Simulation summary

rearranged form of bare monoclinic HfO2(001), then modified (added HCl: 0.9 per nm²), recoil ejection of Hf from the surface, kick along the outward normal to the Hf atom, which has 5 Hf-O and 1 Hf-Cl bonds to the surface and lies 1.97 Å below the highest atom, 1.06 nm² cell at 0 K by RPBE on r2SCAN geometries (remark: not checked against measurements) -> vertical dissociation energy for removing a neutral hafnium atom at fixed geometry 22.04 eV